According to DFT (PBEsol), Y3Ru2In (P4/mmm) has a V/N of 21.2 Å³/atom.
At the DFT (PBEsol) level, monoclinic ordered Al0.5Ga0.5PO4 (#8) (remark: doubtful: two programs disagree under PBEsol) shows a V/N of 11.3 Å³/atom.